DFT results

Compound  Space group  Case  Theory  Remark  Result
amorphous Ga-Zn-O with Ga:Zn = 2:1  -  O atom (neighbours Ga at 1.86 Å (which has 5 O), Ga at 1.87 Å (4 O), Ga at 1.88 Å (3 O); 2.85 Å from the defect) at an O vacancy (charge +1; the missing O was bonded to 3 Ga; nearest metals Ga at 1.6 Å, Ga at 2.1 Å, Ga at 2.2 Å, Ga at 3.1 Å and Zn at 3.3 Å)  LAK on r²SCAN geometries  not checked against measurements; a learned potential made the glass; this form is never the stable one in HSE06  isotropic hyperfine interaction constant of the ¹⁷O nucleus -54.8 MHz; ¹⁷O hyperfine tensor eigenvalue closest to zero -43.9 MHz; ¹⁷O HFC tensor principal value of intermediate magnitude -44.3 MHz; principal value of A(¹⁷O) with the largest magnitude -76.3 MHz
bare Co(0001)  -  C atom (bonded to 2 H, C and Al; C-C 1.53 Å, C-Al 2.03 Å) of intact adsorbed AlEt3, coverage 1.19 per nm²  RPBE ΔSCF on r²SCAN+rVV10 geometries  not checked against measurements; partly dissociated, with a bond stretched by over 18%; at best metastable, as a reacted form is lower  core-level C 1s binding-energy shift (relative to C bonded to 2 H, C and Al in gaseous AlEt3, after adding the adsorbate-free surface's work function) -1.32 eV
monoclinic HfO2(010) slab contacted on both sides by TiN(001)  -  Ti atom (bonded to 1 O at 2.04 Å, 1 C at 2.07 Å and 4 N at 2.08 to 2.26 Å; bonded to the added C; in the electrode's outer plane) at C on N's site (in the electrode's outer plane) in a stack  LAK ΔSCF on r²SCAN geometries  atoms' shifts narrowly missed their lab check; one small model of the interface; the stack has a lower, rebuilt form  Ti 2p3/2 BE (vs. E_F, calibrated to one measured line) 455.45 eV; Ti 2p core-level shift relative to the mean binding energy inside the defect-free electrode 0.48 eV
reaction Ru(cod)(CO)3* + O* → Ru(cyclo[CCH2CH2CHCHCH2CH2CH])(CO)3* + OH* on Ru(0001)  -  cod: 1,5-cyclooctadiene  harmonic transition-state theory on r²SCAN+rVV10//rev-vdW-DF2  the same calculation in rev-vdW-DF2 missed its lab check on barriers; a ligand is bound by another atom than usual; an adsorbate's ring lies on the surface, and has nearly left its metal; only an estimate, as no saddle converged  log10 of the reverse rate coefficient in s⁻¹ per surface site at 300 °C, for unit coverages of the reacting species -2.5
hexagonal La2O3  -  Hf(La)–N(O) pair, charge -2, 4-fold O site, C1 site symmetry slightly distorted from Cs  DFT (r2SCAN)  -  bond length r(N–Hf) in the defect centre 2.017 angstrom; net integrated spin magnetization 0 Bohr magnetons
penetration of atomic chlorine into the silicon-terminated (10-12) surface of NbSi2  -  1.0 chlorine atoms nm⁻², surface to subsurface (depth ≤ 2.15 Å), most stable site in each region  rev-vdW-DF2  not checked against measurements; a host atom moved far off its site; a lower route may have been missed  overall barrier height excluding zero-point energy 6.69 eV
rhombohedral CoO2Pt  R-3m, no. 166  delafossite structure, in shear on (0001) along [0-110], other stresses relaxed  DFT (r2SCAN)  run without spin, though a magnetic state lies lower at the highest stress  separation of the platinum–oxygen neighbours most extended by the load when sheared to 38.5% strain 2.258 angstrom
polar orthorhombic (Pca21) HfO2 with Y on 3.12% of the cation sites and P on 3.12% of the cation sites  -  stress-free, one quasi-random Hf30YPO64 cell, uniform polarization reversal with the polar and spacer layers swapping roles  HSE06 on r²SCAN+rVV10 geometries  another path to the same state is lower  calculated energy band gap (at the transition state) 5.9 eV
amorphous Ga-Zn-O with Ga:Zn = 1:1  -  O atom (bonded to 1 Ga and 2 Zn; 2.75 Å from the defect) at an O vacancy (charge 0; the missing O was bonded to 2 Ga and 1 Zn; nearest metals Ga at 1.2 Å, Ga at 1.7 Å, Zn at 2.7 Å, Ga at 3.1 Å and Zn at 3.3 Å)  DFT (r2SCAN)  not checked against measurements; a learned potential made the glass; with the core hole its sign may differ  ΔE_B(O 1s, initial state) with respect to the pristine-film O average 0.13 eV; defect-induced initial-state shift in the O 1s binding energy of the same atom -0.14 eV
excess Mg atom in non-crystalline Y2O3  -  E_F = E_g/2 above the VBM  DD-PBE0 on r²SCAN geometries  not checked against measurements; a learned potential made the glass  minimum-energy charge state q 2 e
SiHF3 adsorbed on Si-terminated ZrSi2(021) (c < a < b)  -  -  r²SCAN+rVV10//rev-vdW-DF2  the same calculation in rev-vdW-DF2 missed its lab check  ΔE_ads (negative for stable adsorption) -0.25 eV; E_f [HF(g)/SiH4(g)/H2(g) reference] -4.40 eV
non-crystalline In–Ga–Zn oxide with [In]:[Ga]:[Zn] = 2:1:3  -  O atom (bonded to 1 In and 3 Zn; 2.75 Å from the defect) at an O vacancy holding one H (charge -1; as H on metal; the missing O was bonded to 3 In and 1 Zn; nearest metals In at 2.0 Å, In at 2.1 Å, Zn at 2.4 Å, Zn at 3.2 Å and Zn at 3.2 Å)  HSE06 on r²SCAN geometries  such values missed their lab check; a learned potential made the glass; it may ionize in a larger cell; metals trap two of the electrons, and in HSE06 such forms are almost never as stable as charge +1; includes a lasting rearrangement of the glass  ¹⁷O quadrupole coupling C_Q (eQV_zz/h) -1.60 MHz
α-quartz O2Si  -  V(Si)–H(i) pair, spin magnetic moments of 1 and 0 μB in charge states -2 and -3, respectively, metastable in charge state -2  hybrid DFT (HSE06)  one charge is never the lowest (negative U); an unsure charge correction; such barriers missed their lab check, and real ones can be far lower  classical electron-capture energy barrier from the crossing of the configuration-coordinate curves, initial charge -2 0.88 eV; E_b (Marcus), electron capture, q = -2 1.03 eV; Marcus barrier for valence-band hole capture by the -3 charge state 1.60 eV
S_Si in NiSi(010) (Ni/Si-terminated, site depth 5.0 Å)  -  indices refer to a cell with b < a < c  RPBE on rescaled rev-vdW-DF2 geometries  the same calculation in rev-vdW-DF2 missed its lab check on pure metals  E_f(S_Si) referenced to H2S(g) − H2(g) and solid Si 1.43 eV
hydroxylated α-Al2O3(0001) termination with 15.3 μ-OH/nm²  -  C atom (in C4H10AlO4; bonded to 3 H and O) of the adsorbed product of the step O-AlMe(OiPr)* + O3 → O-Al(OiPr)(OOOMe)* (earlier: AlMe2(OiPr) monomer binds at O-H and loses Me as CH4), surface concentration Γ = 0.73 nm⁻²  PBEsol ΔSCF on r²SCAN+rVV10 geometries  its lab check passed, but had no case like this; the product may have lower forms  E_B(C 1s) (adsorbate-free surface E_vac = 0, calibrated to one experimental line) 290.89 eV
Si–Ge bond cleavage in SiH(GeH3)(SiH3)-GeH3 (a cluster model of SiGe) by OH⁻ in aqueous solution  -  microsolvated by 3 extra waters, 1 mol/L etchant, associative route  LC-ωPBE-D3(BJ)/SMD//B3LYP-D4  this method missed its lab check; ωB97M-V's barriers for Ge and SiGe are far above those from measured etch rates  ΔG‡(25 °C, largest rise from reactants or any earlier minimum) 60.5 kJ/mol; log10 of the pseudo-first-order Eyring rate constant per bond in s⁻¹ at 25 °C and 1 mol/L etchant 2.2